Computed values

With r2SCAN+rVV10, we obtain for C12H10Cl2N2 (P21/c) a mean atoms-in-molecules (AIM) charge on C of 0.19 e, a mean atoms-in-molecules (AIM) charge on H of 0.09 e, a mean atoms-in-molecules (AIM) charge on N of -1.29 e and a mean atoms-in-molecules (AIM) charge on Cl of -0.31 e.

With r2SCAN+rVV10, we obtain for C$_{16}$H$_{22}$O$_{10}$Pb$_{2}$ (P$\bar{1}$, triclinic) a mean atoms-in-molecules (AIM) charge on Pb of 1.48 e, a mean atoms-in-molecules (AIM) charge on H of 0.10 e, a mean atoms-in-molecules (AIM) charge on C of 0.46 e and a mean atoms-in-molecules (AIM) charge on O of -1.26 e.

Calculations on TlYIn$_{2}$Cl$_{6}$ (P2$_{1}$/c, monoclinic) with r2SCAN+rVV10 yield a mean atoms-in-molecules (AIM) charge on Tl of 0.76 e, a mean atoms-in-molecules (AIM) charge on Y of 2.17 e, a mean atoms-in-molecules (AIM) charge on In of 0.81 e and a mean atoms-in-molecules (AIM) charge on Cl of -0.76 e.

Calculations on YTe$_{2}$ (P4/nmm, tetragonal) with r2SCAN+rVV10 yield a mean atoms-in-molecules (AIM) charge on Y of 1.84 e and a mean atoms-in-molecules (AIM) charge on Te of -0.92 e.

Calculations on Rb$_{2}$CuF$_{5}$ (P4/mmm, tetragonal) with r²SCAN yield a mean atoms-in-molecules (AIM) charge on Rb of 0.92 e, a mean atoms-in-molecules (AIM) charge on Cu of 1.73 e and a mean atoms-in-molecules (AIM) charge on F of -0.71 e.

With r²SCAN, we obtain for Ag$_{2}$SeO$_{3}$ (P2$_{1}$/c, monoclinic) a mean atoms-in-molecules (AIM) charge on Ag of 0.67 e, a mean atoms-in-molecules (AIM) charge on Se of 2.00 e and a mean atoms-in-molecules (AIM) charge on O of -1.11 e.

Calculations on Rb$_{2}$Pa(PO$_{4}$)$_{2}$ (P$\bar{3}$, trigonal) with r²SCAN yield a mean atoms-in-molecules (AIM) charge on Rb of 0.90 e, a mean atoms-in-molecules (AIM) charge on Pa of 2.83 e, a mean atoms-in-molecules (AIM) charge on P of 3.87 e and a mean atoms-in-molecules (AIM) charge on O of -1.54 e.

With r²SCAN, we obtain for HfZrAu$_{2}$Ge$_{4}$ (P4mm, tetragonal) a mean atoms-in-molecules (AIM) charge on Hf of 1.59 e, a mean atoms-in-molecules (AIM) charge on Zr of 1.54 e, a mean atoms-in-molecules (AIM) charge on Au of -0.52 e and a mean atoms-in-molecules (AIM) charge on Ge of -0.52 e.

With r²SCAN, we obtain for Al$_{2}$Si$_{2}$O$_{7}$ (C2/m, monoclinic) a mean atoms-in-molecules (AIM) charge on Al of 2.60 e, a mean atoms-in-molecules (AIM) charge on Si of 3.35 e and a mean atoms-in-molecules (AIM) charge on O of -1.70 e.

With r²SCAN, we obtain for YZr$_{2}$Fe$_{9}$ (R$\bar{3}$m, rhombohedral) a mean atoms-in-molecules (AIM) charge on Y of 1.63 e, a mean atoms-in-molecules (AIM) charge on Zr of 1.35 e and a mean atoms-in-molecules (AIM) charge on Fe of -0.48 e.

With r2SCAN+rVV10, we obtain for K$_{2}$TlCeS$_{4}$ (P2/m, monoclinic) a mean atoms-in-molecules (AIM) charge on K of 0.80 e, a mean atoms-in-molecules (AIM) charge on Tl of 0.95 e, a mean atoms-in-molecules (AIM) charge on Ce of 1.94 e and a mean atoms-in-molecules (AIM) charge on S of -1.12 e.

Calculations on CaCo$_{3}$(P$_{2}$O$_{7}$)$_{2}$ (P2$_{1}$/c, monoclinic) with r2SCAN+U yield a mean atoms-in-molecules (AIM) charge on Ca of 1.71 e, a mean atoms-in-molecules (AIM) charge on Co of 1.49 e, a mean atoms-in-molecules (AIM) charge on P of 3.88 e and a mean atoms-in-molecules (AIM) charge on O of -1.55 e.

With r²SCAN, we obtain for Na$_{4}$CeNp$_{3}$S$_{8}$ (R$\bar{3}$m, rhombohedral) a mean atoms-in-molecules (AIM) charge on Na of 0.87 e, a mean atoms-in-molecules (AIM) charge on Ce of 1.85 e, a mean atoms-in-molecules (AIM) charge on Np of 1.88 e and a mean atoms-in-molecules (AIM) charge on S of -1.37 e.

Calculations on SrNiRuO$_{6}$ (C2, monoclinic) with r2SCAN+U yield a mean atoms-in-molecules (AIM) charge on Sr of 1.71 e, a mean atoms-in-molecules (AIM) charge on Ni of 1.57 e, a mean atoms-in-molecules (AIM) charge on Ru of 2.26 e and a mean atoms-in-molecules (AIM) charge on O of -0.92 e.

With r2SCAN+rVV10, we obtain for C20H14SSe (P-1) a mean atoms-in-molecules (AIM) charge on C of -0.04 e, a mean atoms-in-molecules (AIM) charge on H of 0.04 e, a mean atoms-in-molecules (AIM) charge on Se of 0.21 e and a mean atoms-in-molecules (AIM) charge on S of -0.12 e.

Calculations on Sr2Co(PO4)2 (P21/c) with r2SCAN+U yield a mean atoms-in-molecules (AIM) charge on Sr of 1.69 e, a mean atoms-in-molecules (AIM) charge on Co of 1.46 e, a mean atoms-in-molecules (AIM) charge on P of 3.86 e and a mean atoms-in-molecules (AIM) charge on O of -1.57 e.

With r²SCAN, we obtain for Gd$_{4}$Si$_{3}$S$_{12}$ (R3c, rhombohedral) a mean atoms-in-molecules (AIM) charge on Gd of 1.99 e, a mean atoms-in-molecules (AIM) charge on Si of 2.71 e and a mean atoms-in-molecules (AIM) charge on S of -1.34 e.

Calculations on Ta$_{2}$Co$_{3}$ (Fdd2, orthorhombic) with r²SCAN yield a mean atoms-in-molecules (AIM) charge on Ta of 1.19 e and a mean atoms-in-molecules (AIM) charge on Co of -0.79 e.

Calculations on KLiPaSe$_{3}$ (P2$_{1}$/m, monoclinic) with r2SCAN+rVV10 yield a mean atoms-in-molecules (AIM) charge on K of 0.83 e, a mean atoms-in-molecules (AIM) charge on Li of 0.87 e, a mean atoms-in-molecules (AIM) charge on Pa of 2.10 e and a mean atoms-in-molecules (AIM) charge on Se of -1.27 e.

With r²SCAN, we obtain for LaPd$_{2}$Al (Pnma, orthorhombic) a mean atoms-in-molecules (AIM) charge on La of 1.50 e, a mean atoms-in-molecules (AIM) charge on Pd of -1.42 e and a mean atoms-in-molecules (AIM) charge on Al of 1.35 e.

With r²SCAN, we obtain for CaSiAs2 (I-42d) a mean atoms-in-molecules (AIM) charge on Ca of 1.48 e, a mean atoms-in-molecules (AIM) charge on Si of 1.49 e and a mean atoms-in-molecules (AIM) charge on As of -1.48 e.

Calculations on Ti$_{2}$IrPd (P4/mmm, tetragonal) with r²SCAN yield a mean atoms-in-molecules (AIM) charge on Ti of 1.40 e, a mean atoms-in-molecules (AIM) charge on Ir of -1.64 e and a mean atoms-in-molecules (AIM) charge on Pd of -1.16 e.

Calculations on LiCo$_{2}$Cl$_{6}$ (C2/c, monoclinic) with r2SCAN+U+rVV10 yield a mean atoms-in-molecules (AIM) charge on Li of 0.91 e, a mean atoms-in-molecules (AIM) charge on Co of 1.29 e and a mean atoms-in-molecules (AIM) charge on Cl of -0.58 e.

Calculations on ZrCo$_{6}$Sn$_{6}$ (P6/mmm, hexagonal) with r²SCAN yield a mean atoms-in-molecules (AIM) charge on Zr of 1.34 e, a mean atoms-in-molecules (AIM) charge on Co of -0.20 e and a mean atoms-in-molecules (AIM) charge on Sn of -0.02 e.